Task: estimate the r2SCAN+rVV10 on rev-vdW-DF2 geometries result for an ordered monolayer of the phosphonic acid C10H6F17O3P (R-PO(OH)2 → RPO3* + H2, R = 1H,1H,2H,2H-perfluorodecyl) on clean tantalum (110) surface (remark: not checked against measurements; a small difference, which magnifies errors).
Answer: grafting energy per additional molecule between grafting densities of 2.61 and 3.26 nm⁻² (negative = favourable) -6.7 eV and grafting energy per additional molecule between grafting densities of 3.26 and 3.72 nm⁻² (negative = favourable) -4.3 eV

Task: estimate the BEEF-vdW on rev-vdW-DF2 geometries result for an ordered monolayer of the carboxylic acid C13H26O2 (R-COOH → RCOO* + H*, R = dodecyl, H* on a surface anion) on clean h-La₂O₃(0001) surface (remark: not checked against measurements; a small difference, which magnifies errors; at one density or more, includes a rearrangement of the surface).
Answer: grafting energy per additional molecule between grafting densities of 2.99 and 3.74 nm⁻² (negative = favourable) -2.1 eV and grafting energy per additional molecule between grafting densities of 3.74 and 4.99 nm⁻² (negative = favourable) 1.1 eV

Task: estimate the r2SCAN+rVV10 on rev-vdW-DF2 geometries result for an ordered monolayer of the thiol C6H5F9S (R-SH → RS* + ½ H2, R = 1H,1H,2H,2H-perfluorohexyl) on bare Al(111) (remark: not checked against measurements; a thicker slab binds a little more weakly; a small difference, which magnifies errors).
Answer: grafting energy per additional molecule between grafting densities of 2.42 and 2.90 nm⁻² (negative = favourable) -1.8 eV and grafting energy per additional molecule between grafting densities of 2.90 and 3.63 nm⁻² (negative = favourable) -2.4 eV

Q: What does rev-vdW-DF2 give for an ordered monolayer of the carboxylic acid C8H8O2 (R-COOH → RCOO* + H*, R = benzyl, H* on a surface anion) on clean wurtzite ZnO(101̄0) (remark: not checked against measurements; a small difference, which magnifies errors)?
A: The grafting energy per additional molecule between grafting densities of 2.39 and 2.98 nm⁻² (negative = favourable) is -2.0 eV and the grafting energy per additional molecule between grafting densities of 2.98 and 3.98 nm⁻² (negative = favourable) is -1.9 eV.

Q: What does BEEF-vdW on rev-vdW-DF2 geometries give for an ordered monolayer of the phosphonic acid C8H19O3P (R-PO(OH)2 → RPO3H* + H*, R = octyl, H* on a surface anion) on unmodified MgO (100) surface (remark: not checked against measurements; a small difference, which magnifies errors; at one density or more, protons moved, so the layer isn't quite the equation's product; at one density or more, the molecules pull a cation off the surface, and may etch it)?
A: The grafting energy per additional molecule between grafting densities of 3.79 and 4.55 nm⁻² (negative = favourable) is -4.7 eV.

Task: estimate the r2SCAN+rVV10 on rev-vdW-DF2 geometries result for an ordered monolayer of the thiol C10H5F17S (R-SH → RS* + H*, R = 1H,1H,2H,2H-perfluorodecyl, H* on a surface anion) on α-Al₂O₃ (surface orientation (11̄02), no adsorbates) (remark: not checked against measurements; a small difference, which magnifies errors).
Answer: grafting energy per additional molecule between grafting densities of 2.05 and 2.74 nm⁻² (negative = favourable) -2.1 eV and grafting energy per additional molecule between grafting densities of 2.74 and 3.08 nm⁻² (negative = favourable) -1.0 eV

Q: What does BEEF-vdW on rev-vdW-DF2 geometries give for an ordered monolayer of the sulfonic acid C10H5F17O3S (R-SO3H → RSO3* + ½ H2, R = 1H,1H,2H,2H-perfluorodecyl) on clean gold (111) surface (remark: not checked against measurements; without the herringbone reconstruction; a small difference, which magnifies errors)?
A: The grafting energy per additional molecule between grafting densities of 2.29 and 2.75 nm⁻² (negative = favourable) is -1.6 eV and the grafting energy per additional molecule between grafting densities of 2.75 and 3.43 nm⁻² (negative = favourable) is -1.2 eV.

Task: estimate the r2SCAN+rVV10 on rev-vdW-DF2 geometries result for an ordered monolayer of the thiol C8H18S (R-SH → RS* + ½ H2, R = octyl) on clean palladium (111) surface (remark: not checked against measurements; r2SCAN+rVV10's magnetism here may be an artefact; a small difference, which magnifies errors).
Answer: grafting energy per additional molecule between grafting densities of 3.81 and 4.36 nm⁻² (negative = favourable) -1.4 eV and grafting energy per additional molecule between grafting densities of 4.36 and 5.09 nm⁻² (negative = favourable) -1.2 eV

Task: estimate the rev-vdW-DF2 result for an ordered monolayer of the alcohol C18H38O (R-OH → RO* + H*, R = octadecyl, H* on a surface anion) on bare tetragonal SrTiO3(001), SrO-ended (remark: not checked against measurements; a small difference, which magnifies errors).
Answer: grafting energy per additional molecule between grafting densities of 3.30 and 4.95 nm⁻² (negative = favourable) -2.6 eV

Task: estimate the BEEF-vdW on rev-vdW-DF2 geometries result for an ordered monolayer of the phosphonic acid C18H39O3P (R-PO(OH)2 → RPO3H* + ½ H2, R = octadecyl) on bare Ru(0001) (remark: not checked against measurements; a small difference, which magnifies errors).
Answer: grafting energy per additional molecule between grafting densities of 3.17 and 3.97 nm⁻² (negative = favourable) -3.7 eV and grafting energy per additional molecule between grafting densities of 3.97 and 4.54 nm⁻² (negative = favourable) -1.2 eV

Task: estimate the r2SCAN+rVV10 on rev-vdW-DF2 geometries result for an ordered monolayer of the alcohol C18H38O (R-OH → RO* + H*, R = octadecyl, H* on a surface anion) on bare rutile SnO₂(110) (remark: not checked against measurements; sensitive to the slab's thickness; a small difference, which magnifies errors; at one density or more, protons moved, so the layer isn't quite the equation's product).
Answer: grafting energy per additional molecule between grafting densities of 3.11 and 4.66 nm⁻² (negative = favourable) -2.4 eV

Task: estimate the optB88-vdW on rev-vdW-DF2 geometries result for an ordered monolayer of the carboxylic acid C13H23F3O2 (R-COOH → RCOO* + ½ H2, R = 12,12,12-trifluorododecyl) on unmodified RuAl (110) surface (remark: not checked against measurements; r2SCAN+rVV10's magnetism here may be an artefact; a small difference, which magnifies errors).
Answer: grafting energy per additional molecule between grafting densities of 3.19 and 3.99 nm⁻² (negative = favourable) -2.9 eV

Q: What does r2SCAN+rVV10 on rev-vdW-DF2 geometries give for an ordered monolayer of the carboxylic acid C7H5F9O2 (R-COOH → RCOO* + H*, R = 1H,1H,2H,2H-perfluorohexyl, H* on a surface anion) on bare rutile TiO₂(110) (remark: not checked against measurements; sensitive to the slab's thickness; a small difference, which magnifies errors; at one density or more, protons moved, so the layer isn't quite the equation's product)?
A: The grafting energy per additional molecule between grafting densities of 2.61 and 3.49 nm⁻² (negative = favourable) is -1.2 eV.

Q: What does rev-vdW-DF2 give for an ordered monolayer of the amine C12H27N (R-NH2 → RNH2*, R = dodecyl) on clean platinum (111) surface (remark: not checked against measurements; a small difference, which magnifies errors)?
A: The grafting energy per additional molecule between grafting densities of 3.75 and 4.28 nm⁻² (negative = favourable) is -0.9 eV and the grafting energy per additional molecule between grafting densities of 4.28 and 5.00 nm⁻² (negative = favourable) is -1.3 eV.

Task: estimate the rev-vdW-DF2 result for an ordered monolayer of the amine C8H19N (R-NH2 → RNH2*, R = octyl) on clean titanium (0001) surface (remark: not checked against measurements; r2SCAN+rVV10's magnetism here may be an artefact; a small difference, which magnifies errors; at one density or more, without spin, though the layer may be magnetic).
Answer: grafting energy per additional molecule between grafting densities of 3.85 and 4.49 nm⁻² (negative = favourable) -1.5 eV and grafting energy per additional molecule between grafting densities of 4.49 and 5.39 nm⁻² (negative = favourable) -0.7 eV

Q: What does rev-vdW-DF2 give for an ordered monolayer of the phosphonic acid C4H11O3P (R-PO(OH)2 → RPO3H* + H*, R = butyl, H* on a surface anion) on unmodified RuO₂ (110) surface (remark: not checked against measurements; r2SCAN+rVV10's magnetism here may be an artefact; a small difference, which magnifies errors; at one density or more, a proton has passed between the heads, so the equation gives their average form; at one density or more, without spin, though the layer may be magnetic)?
A: The grafting energy per additional molecule between grafting densities of 2.55 and 3.40 nm⁻² (negative = favourable) is -1.6 eV.